Relaxed structures from a DFT study of an ordered monolayer of the phosphonic acid C11H25O3P (R-PO(OH)2 → RPO3H* + ½ H2, R = undecyl) on bare NiAl(110)

They can include metastable forms, forms that only their symmetry keeps from distorting, and reference structures, such as a clean host or a free molecule. Many lattices were held, and may come from another functional. Learned potentials proposed many of the starting structures, and made any amorphous part.

A slab (8 Al, 11 C, 24 H, 8 Ni, 3 O and 1 P atoms), relaxed in rev-vdW-DF2 with the first 8 atoms held:
55
Lattice="-2.8575 4.0411 0 -2.8575 -4.0411 0 0 0 42" pbc="T T F"
Ni -2.857 -2.02 1
Al -4.286 0 1
Al -1.429 0 1
Ni -2.857 2.021 1
Al -1.429 -2.021 3.021
Ni -2.857 0 3.021
Ni 0 0 3.021
Al -1.429 2.021 3.021
Al -4.287 0 5.007
Al -1.426 -0.001 5.02
Ni -2.857 -2.021 5.055
Ni -2.857 2.019 5.111
Ni -5.699 0.01 6.89
Ni -2.87 -0.004 6.887
Al -4.264 -2.021 7.369
Al -1.446 -2.008 7.384
O -1.566 1.975 9.244
O -4.137 2.067 9.287
H -2.609 -0.48 9.928
P -2.844 1.722 10.059
O -2.858 0.218 10.588
H -2.733 3.739 11.221
C -2.811 2.69 11.565
H -3.576 -1.763 11.947
H -3.795 2.589 12.058
C -1.661 2.343 12.517
H -1.833 1.345 12.96
H -4.259 0.348 13.146
C -4.37 -0.648 13.618
H -2.253 -0.927 13.952
H -2.447 3.44 14.212
C -3.186 -0.899 14.55
H -3.28 -1.9 15.014
H -2.974 1.165 15.172
C -3.058 0.164 15.642
H -0.935 -0.072 15.992
H -3.994 0.19 16.235
C -1.873 -0.053 16.582
H -1.952 -1.053 17.052
H -1.694 2.016 17.193
C -1.768 1.017 17.667
H -2.502 -3.238 18.028
H -2.707 1.033 18.255
C -0.585 0.816 18.614
H -0.657 -0.183 19.087
H -3.274 -1.153 19.225
C -3.345 -2.152 19.7
H -4.082 1.685 20.056
H -1.427 1.904 20.287
C -2.161 -2.35 20.646
H -5.087 0.691 21.113
H -1.988 -0.27 21.287
C -2.077 -1.276 21.73
H -1.21 -1.432 22.391
H -2.982 -1.28 22.36

A slab (8 Al, 11 C, 24 H, 8 Ni, 3 O and 1 P atoms), relaxed in rev-vdW-DF2 with the first 8 atoms held:
55
Lattice="-2.8575 4.0411 0 -2.8575 -4.0411 0 0 0 42" pbc="T T F"
Ni -2.857 -2.02 1
Al -4.286 0 1
Al -1.429 0 1
Ni -2.857 2.021 1
Al -1.429 -2.021 3.021
Ni -2.857 0 3.021
Ni 0 0 3.021
Al -1.429 2.021 3.021
Al -4.288 -0.003 5.011
Al -1.428 -0.001 5.016
Ni -2.857 -2.023 5.115
Ni -2.859 2.018 5.051
Ni -2.864 -0.001 6.888
Ni -2.852 4.026 6.889
Al -4.267 2.011 7.373
Al -1.449 2.008 7.386
O -1.574 -1.999 9.249
O -4.142 -2.069 9.289
H -2.587 0.48 9.917
P -2.848 -1.722 10.061
O -2.852 -0.214 10.574
H -2.807 -3.719 11.278
C -2.832 -2.658 11.59
H -3.572 1.627 11.944
H -3.803 -2.493 12.092
C -1.654 -2.332 12.515
H -1.73 -1.287 12.861
H -4.569 -0.279 13.368
C -4.456 0.766 13.718
H -2.314 0.558 13.872
H -2.464 -3.079 14.382
C -3.157 0.879 14.515
H -2.96 1.94 14.764
H -3.498 -0.983 15.563
H -1.078 -0.497 15.82
C -3.167 0.049 15.798
C -1.809 -0.012 16.495
H -3.925 0.459 16.494
H -1.43 1.016 16.66
H -2.285 -1.762 17.676
C -1.839 -0.758 17.828
H -2.658 2.564 17.777
H -2.517 -0.231 18.528
C -3.316 3.131 18.465
H -2.849 -3.952 18.571
H -3.825 1.45 19.732
H -1.32 1.673 19.746
C -3.339 2.441 19.829
C -1.948 2.265 20.439
H -1.117 -1.018 20.525
H -4.318 -0.786 20.517
H -2.453 0.607 21.767
C -1.973 1.599 21.814
H -3.814 -2.58 22.218
H -2.542 2.207 22.537

A slab (8 Al, 11 C, 24 H, 8 Ni, 3 O and 1 P atoms), relaxed in rev-vdW-DF2 with the first 8 atoms held:
55
Lattice="-2.8575 4.0411 0 -2.8575 -4.0411 0 0 0 42" pbc="T T F"
Ni -2.857 -2.02 1
Al -4.286 0 1
Al -1.429 0 1
Ni -2.857 2.021 1
Al -1.429 -2.021 3.021
Ni -2.857 0 3.021
Ni 0 0 3.021
Al -1.429 2.021 3.021
Ni -2.859 -2.022 5.045
Al -4.288 0.002 5.008
Al -1.427 -0.002 5.015
Ni -2.856 2.017 5.106
Ni -5.705 0.003 6.887
Ni -2.867 -0.011 6.883
Al -4.263 -2.032 7.359
Al -1.448 -2.023 7.375
O -1.568 1.978 9.234
O -4.141 2.073 9.275
H -2.599 -0.47 9.928
P -2.847 1.729 10.048
O -2.859 0.228 10.584
H -2.744 3.756 11.185
C -2.821 2.711 11.544
H -3.589 -1.733 11.955
H -3.809 2.616 12.03
C -4.538 -1.659 12.512
H -1.857 1.392 12.971
H -4.28 0.396 13.101
C -4.412 -0.587 13.592
H -2.307 -0.875 14.004
H -2.506 3.521 14.157
C -3.261 -0.82 14.567
H -3.378 -1.806 15.058
H -3.052 1.259 15.139
C -3.159 0.272 15.631
H -1.052 0.004 16.033
H -4.112 0.322 16.196
C -2.001 0.054 16.603
H -2.112 -0.936 17.088
H -1.783 2.128 17.197
C -1.89 1.135 17.677
H -2.634 -3.158 18.071
H -2.837 1.179 18.251
C -0.726 0.91 18.641
H -0.824 -0.089 19.108
H -3.396 -1.065 19.26
C -3.489 -2.063 19.73
H -4.234 1.737 20.12
H -1.58 2.005 20.303
C -2.322 -2.276 20.695
H -2.415 -3.271 21.17
H -2.12 -0.193 21.321
C -2.239 -1.194 21.772
H -3.157 -1.171 22.382
H -1.389 -1.361 22.451

A slab (20 Al, 22 C, 48 H, 20 Ni, 6 O and 2 P atoms), relaxed in rev-vdW-DF2 with the first 20 atoms held:
118
Lattice="-8.5724 8.0821 0 -2.8575 -4.0411 0 0 0 42" pbc="T T F"
Ni -2.857 -2.02 1
Al -4.286 0 1
Al -1.429 0 1
Ni -8.572 2.021 1
Ni -5.715 2.021 1
Ni -2.858 2.021 1
Al -10.001 4.041 1
Al -7.144 4.041 1
Al -4.286 4.041 1
Ni -8.572 6.062 1
Al -4.286 -2.021 3.021
Al -1.429 -2.021 3.021
Ni -5.715 0 3.021
Ni -2.857 0 3.021
Ni 0 0 3.021
Al -7.144 2.021 3.021
Al -4.286 2.021 3.021
Ni -8.572 4.041 3.021
Ni -5.715 4.041 3.021
Al -7.144 6.062 3.021
Ni -2.863 -2.019 5.043
Al -7.145 0.003 5.017
Al -1.437 0 5.014
Ni -8.584 2.018 5.034
Ni -5.697 2.021 5.014
Al -10.003 4.045 5.047
Al -7.132 4.036 5.023
Al -4.29 -0.002 5.051
Ni -2.858 2.021 5.141
Ni -8.58 6.062 5.132
Ni -5.753 -0.013 6.921
Ni -2.834 -0.012 6.919
Ni -0.047 0.013 6.908
Ni -8.534 4.047 6.903
Ni -5.688 4.031 6.926
Al -7.128 2.023 7.156
Al -7.087 6.08 7.314
Al -4.271 -2.012 7.428
Al -1.454 -2.04 7.426
Al -4.34 1.985 7.428
O -7.205 6.097 9.165
O -4.481 -1.922 9.3
O -4.192 1.971 9.334
O -9.774 5.919 9.332
H -5.393 0.501 10.009
H -11.027 4.397 10.039
P -2.907 2.359 10.11
P -8.446 6.249 10.055
O -5.81 -0.169 10.614
O -8.465 7.724 10.663
H -8.439 4.151 11.069
H -2.928 0.336 11.247
H -6.099 5.199 11.354
C -8.264 5.167 11.472
C -2.88 1.381 11.61
H -3.598 -2.42 11.84
C -6.88 5.247 12.134
H -3.815 1.57 12.168
H -9.077 5.375 12.189
C -4.492 -2.465 12.484
H -6.79 3.14 12.602
H -6.766 6.221 12.644
H -1.585 -0.531 12.921
H -4.549 -1.499 13.016
C -6.669 4.107 13.132
H -4.504 4.117 13.05
H -10.752 4.426 13.428
C -1.473 0.421 13.475
C -5.303 4.137 13.818
H -7.465 4.137 13.902
C -2.982 -3.63 14.19
H -2.295 0.443 14.217
H -5.23 2.016 14.248
H -8.04 1.055 14.361
H -8.682 6.362 14.563
H -2.842 -2.687 14.754
H -5.808 -1.084 14.8
C -5.118 2.975 14.794
H -9.229 3.179 15.06
C -8.532 7.3 15.133
H -5.94 2.992 15.537
C -3.78 2.981 15.534
C -10.029 3.216 15.826
H -0.762 -0.762 15.897
H -3.787 0.858 15.96
H -6.525 -0.106 16.084
H -7.144 5.128 16.218
H -9.869 4.161 16.383
H -4.33 -2.309 16.482
C -3.635 1.811 16.507
H -7.708 1.983 16.737
C -7.011 6.073 16.78
C -2.289 1.769 17.23
H -4.45 1.859 17.255
C -8.517 2.014 17.493
H -7.823 6.096 17.532
H -2.309 -0.36 17.626
H -5 -1.329 17.791
H -5.66 3.931 17.917
H -8.381 2.965 18.044
H -2.852 -3.538 18.146
C -2.153 0.584 18.186
H -6.195 0.74 18.337
C -5.49 4.882 18.459
C -0.803 0.532 18.901
H -2.965 0.623 18.939
C -6.97 0.803 19.124
H -6.275 4.932 19.239
H -9.386 6.469 19.302
H -3.513 -2.57 19.467
H -6.792 1.76 19.648
H -4.12 2.714 19.598
C -0.672 -0.663 19.844
C -3.947 3.68 20.1
H -8.254 7.386 20.326
H -5.792 -0.385 20.535
H -1.432 -0.624 20.642
H -4.666 3.755 20.932

A slab (20 Al, 22 C, 48 H, 20 Ni, 6 O and 2 P atoms), relaxed in rev-vdW-DF2 with the first 20 atoms held:
118
Lattice="-8.5724 8.0821 0 -2.8575 -4.0411 0 0 0 42" pbc="T T F"
Ni -2.857 -2.02 1
Al -4.286 0 1
Al -1.429 0 1
Ni -8.572 2.021 1
Ni -5.715 2.021 1
Ni -2.858 2.021 1
Al -10.001 4.041 1
Al -7.144 4.041 1
Al -4.286 4.041 1
Ni -8.572 6.062 1
Al -4.286 -2.021 3.021
Al -1.429 -2.021 3.021
Ni -5.715 0 3.021
Ni -2.857 0 3.021
Ni 0 0 3.021
Al -7.144 2.021 3.021
Al -4.286 2.021 3.021
Ni -8.572 4.041 3.021
Ni -5.715 4.041 3.021
Al -7.144 6.062 3.021
Ni -2.891 -2.026 5.042
Al -7.094 0.021 4.972
Al -4.272 0.016 5.042
Al -1.425 -0.014 5.032
Al -10.059 4.026 4.973
Ni -8.586 6.025 5.05
Ni -2.835 2.028 5.127
Ni -5.682 2.056 5.067
Al -7.145 4.031 5.123
Ni -8.574 2.016 5.152
Ni -5.706 0.029 6.924
Ni -2.828 0.016 6.924
Ni -8.825 3.993 6.88
Ni -5.475 4.046 6.879
Ni -8.582 8.059 6.971
Al -1.468 -2.005 7.163
Al -7.091 2.091 7.331
Al -7.218 5.957 7.296
Al -4.234 -2.003 7.417
Al -4.255 1.991 7.444
O -7.068 5.303 9.029
O -7.171 2.708 9.093
O -4.386 -1.918 9.285
H -9.625 4.117 9.321
O -4.096 1.925 9.368
P -7.502 4.039 9.799
H -5.288 0.511 9.94
P -2.803 2.363 10.105
O -9.057 4.119 10.148
O -5.75 -0.145 10.531
H -5.612 3.839 11.113
H -2.684 0.378 11.309
C -6.663 4.048 11.383
H -9.438 2.166 11.474
C -2.69 1.433 11.643
H -7.033 3.184 11.964
H -4.547 -2.403 12.065
H -4.784 1.65 12.196
C -6.764 5.367 12.165
H -8.929 5.556 12.188
C -3.794 1.677 12.686
H -6.479 -0.204 12.786
H -10.835 3.712 12.886
H -5.941 5.385 12.903
C -8.086 5.597 12.901
H -3.789 0.824 13.39
C -3.636 2.977 13.477
H -8.255 4.775 13.626
C -8.095 6.941 13.63
H -1.675 -0.944 13.822
H -5.509 -1.065 13.985
H -5.725 3.157 14.001
H -10.063 2.965 14.29
H -3.546 -2.768 14.456
C -0.776 -0.892 14.469
H -7.348 1.294 14.528
C -4.742 3.187 14.51
C -0.74 0.452 15.198
H -4.754 2.348 15.232
H -9.462 6.374 15.21
C -7.465 0.471 15.261
H -2.871 0.64 15.577
H -6.726 4.802 15.572
H -2.656 -3.523 15.78
H -6.53 0.467 15.853
C -1.919 0.688 16.142
H -8.406 2.929 16.12
H -4.686 -1.19 16.152
C -5.794 4.822 16.172
C -4.687 -2.02 16.885
H -1.966 -0.14 16.878
C -8.541 2.132 16.878
H -5.904 4.018 16.925
H -7.813 6.452 17.125
H -3.709 -1.961 17.402
H -3.929 2.192 17.394
H -7.625 2.149 17.502
H -9.565 4.615 17.645
C -6.897 6.502 17.747
H -5.652 0.359 17.913
C -2.947 2.243 17.904
C -9.678 3.831 18.42
H -7.016 5.72 18.521
C -5.691 -0.467 18.648
H -2.946 1.413 18.638
H -0.379 0.039 18.661
H -8.762 3.887 19.04
H -4.953 3.814 19.112
H -2.158 -1.761 19.201
H -4.725 -0.434 19.186
C -10.898 4.146 19.285
C -6.836 -0.225 19.63
C -2.257 -2.563 19.951
H -6.733 0.745 20.143
H -8.148 7.405 20.058
H -4.013 3.03 20.402
H -3.16 -2.356 20.547
H -9.959 5.591 20.624

A slab (20 Al, 22 C, 48 H, 20 Ni, 6 O and 2 P atoms), relaxed in rev-vdW-DF2 with the first 20 atoms held:
118
Lattice="2.8575 8.0821 0 -5.7149 4.0411 0 0 0 42" pbc="T T F"
Ni -2.857 2.021 1
Ni 0 2.021 1
Al -4.286 4.041 1
Al -1.429 4.041 1
Al 1.429 4.041 1
Ni -2.857 6.062 1
Ni 0 6.062 1
Al -1.429 8.082 1
Al 1.429 8.082 1
Ni -2.858 10.103 1
Ni 0 0 3.021
Al -1.429 2.021 3.021
Ni -2.857 4.041 3.021
Ni 0 4.041 3.021
Al -4.286 6.062 3.021
Al -1.429 6.062 3.021
Al 1.429 6.062 3.021
Ni -2.857 8.082 3.021
Ni 0 8.082 3.021
Al -1.429 10.103 3.021
Ni -0.021 2.039 5.025
Al -4.317 4.046 4.994
Ni -2.83 6.044 5.039
Al -4.249 8.074 4.981
Al -1.421 8.076 5.033
Al 1.421 8.08 5.028
Al -1.435 4.04 5.072
Ni 0.009 6.053 5.078
Ni -2.863 10.102 5.143
Ni -0.013 10.103 5.135
Ni -0.021 0.019 6.932
Ni -2.994 4.028 6.874
Ni 0.141 4.089 6.857
Ni -2.85 8.038 6.92
Ni 0.004 8.047 6.942
Al -4.303 6.062 7.145
Al -1.398 2.015 7.299
Al -1.454 6.043 7.428
Al 1.439 6.095 7.439
Al -1.433 10.039 7.368
O -1.614 2.752 8.988
O -1.587 5.359 9.198
O -1.529 10.029 9.237
H -5.53 4.492 9.353
O 1.645 6.051 9.405
P -1.224 3.991 9.812
H 0.859 4.724 9.836
O 0.327 3.906 10.099
P -2.725 10.526 10.058
O -5.54 4.025 10.246
H -2.917 7.85 11.161
H -2.116 1.62 11.292
H -3.069 3.921 11.342
C -1.979 3.768 11.432
C -2.553 9.924 11.746
H -0.538 2.189 11.807
C -1.62 2.363 11.944
H -1.463 9.932 11.918
C -3.13 8.528 12.009
H -1.58 4.561 12.091
H 1.488 4.561 12.072
H -2.999 10.671 12.424
H -3.58 6.011 12.864
H 0.708 8.054 12.995
H -1.546 7.585 13.147
C -2.599 7.894 13.296
C -1.97 2.077 13.404
H -0.564 0.455 13.605
H -3.041 2.277 13.599
C -3.44 6.691 13.727
C 1.208 8.703 13.743
H -4.454 7.044 14
H -1.404 2.757 14.071
H -2.591 8.642 14.113
H -3.988 4.112 14.568
H -1.862 5.491 14.599
H 0.461 6.195 14.566
C -2.841 5.915 14.899
C 0.8 8.248 15.141
H 2.09 6.512 15.178
C 1.021 6.749 15.346
H -0.268 8.486 15.312
C -3.748 4.795 15.406
H -4.713 5.23 15.73
H -2.627 6.615 15.732
H 1.368 8.817 15.904
H 0.169 4.215 16.098
H -2.194 3.529 16.224
H -1.486 10.303 16.257
C -3.144 3.991 16.557
C 0.603 6.238 16.724
H -3.889 8.497 16.665
C 0.773 4.726 16.875
H -0.453 6.509 16.913
C -4.075 2.903 17.088
H -2.874 4.678 17.382
H -2.168 11.448 17.42
H 1.196 6.755 17.503
H -0.05 2.173 17.614
H -1.745 8.372 17.829
H 0.354 9.752 17.919
H -4.093 6.471 18.124
C -0.623 10.169 18.234
C 0.381 4.19 18.252
C 0.574 2.678 18.376
H -0.674 4.447 18.464
C -1.53 9.028 18.695
H 0.981 4.7 19.03
H -2.505 9.446 19.009
H -3.265 2.756 19.089
H 0.033 7.759 19.534
C 0.238 2.131 19.762
H -5.336 5.08 19.812
C -0.934 8.198 19.83
H -0.808 2.346 20.032
H -1.601 7.37 20.121
H 0.881 2.587 20.533
H -0.759 8.816 20.725

A slab (20 Al, 22 C, 48 H, 20 Ni, 6 O and 2 P atoms), relaxed in rev-vdW-DF2 with the first 20 atoms held:
118
Lattice="-8.5724 8.0821 0 -2.8575 -4.0411 0 0 0 42" pbc="T T F"
Ni -2.857 -2.02 1
Al -4.286 0 1
Al -1.429 0 1
Ni -8.572 2.021 1
Ni -5.715 2.021 1
Ni -2.858 2.021 1
Al -10.001 4.041 1
Al -7.144 4.041 1
Al -4.286 4.041 1
Ni -8.572 6.062 1
Al -4.286 -2.021 3.021
Al -1.429 -2.021 3.021
Ni -5.715 0 3.021
Ni -2.857 0 3.021
Ni 0 0 3.021
Al -7.144 2.021 3.021
Al -4.286 2.021 3.021
Ni -8.572 4.041 3.021
Ni -5.715 4.041 3.021
Al -7.144 6.062 3.021
Al -4.292 0.004 5.027
Al -1.45 -0.004 5.03
Ni -5.723 2.018 5.031
Ni -2.845 2.026 5.041
Al -9.993 4.046 5.035
Al -7.128 4.047 5.017
Al -4.282 4.037 5.042
Ni -8.569 6.066 5.044
Ni -2.87 -2.024 5.133
Ni -8.568 2.024 5.105
Ni -5.696 -0.014 6.945
Ni -2.892 -0.005 6.926
Ni -0.025 0.003 6.882
Ni -5.727 4.048 6.933
Ni -8.516 4.062 6.894
Al -4.291 2.026 7.176
Al -7.109 2.002 7.306
Al -9.973 6.065 7.348
Al -7.149 6.109 7.382
Al -4.344 -2.04 7.468
O -10.091 5.927 9.2
O -4.081 -2.121 9.319
O -7.29 2.046 9.335
O -6.978 6.279 9.302
H -6.8 2.903 9.695
H -8.009 7.517 9.998
P -2.767 -2.427 10.06
P -8.683 1.551 10.089
O -5.909 4.092 10.166
O -11.306 4.159 10.587
H -2.492 -0.412 11.242
C -2.655 -1.455 11.569
H -6.382 1.712 11.641
H -8.38 3.397 11.566
C -8.466 2.304 11.715
H -9.191 5.937 11.827
H -3.628 -1.495 12.092
H -9.377 2.123 12.313
C -7.201 1.731 12.381
C -1.508 -1.957 12.457
H -7.381 0.678 12.659
H -10.366 5.149 12.882
H -0.61 -0.123 13.149
H -4.632 2.25 13.094
H -6.706 3.602 13.353
C -1.094 -1.013 13.588
C -6.707 2.52 13.595
C -5.288 2.09 13.973
H -8.117 5.612 13.992
H -1.985 -0.646 14.133
H -5.275 0.998 14.162
H -5.498 -1.41 14.524
H -7.394 2.391 14.453
H -9.908 3.689 14.613
C -8.715 6.356 14.559
H -4.753 3.911 15.02
C -4.693 2.815 15.178
H -9.31 5.764 15.276
C -7.742 7.246 15.328
C -3.239 2.417 15.433
H -3.182 1.319 15.576
H -11.145 4.029 15.83
H -6.471 5.582 15.841
H -3.421 -1.114 15.932
H -5.3 2.604 16.08
H -8.025 3.654 16.343
C -6.938 6.448 16.355
H -5.517 0.171 16.496
C -5.457 -0.926 16.632
C -4.002 -1.337 16.85
H -3.95 -2.436 16.977
C -8.705 3.192 17.082
H -7.63 6.011 17.099
H -1.319 -0.855 17.295
H -7.478 1.458 17.463
H -3.187 2.89 17.544
H -9.16 4.031 17.644
H -3.383 0.44 17.928
C -3.331 -0.661 18.046
C -7.899 2.31 18.035
H -6.094 3.506 18.024
C -1.873 -1.084 18.224
H -1.829 -2.184 18.339
H -8.58 1.859 18.781
C -6.762 3.026 18.763
H -3.899 -0.893 18.969
H -5.561 1.253 19.023
H -1.206 0.682 19.32
C -1.186 -0.417 19.414
H -7.174 3.849 19.38
H -8.703 7.356 19.499
C -5.947 2.081 19.648
H -4.077 3.206 19.646
H -1.688 -0.677 20.36
H -6.617 1.612 20.39
C -4.783 2.76 20.365
H -4.221 2.048 20.99
H -5.139 3.571 21.022
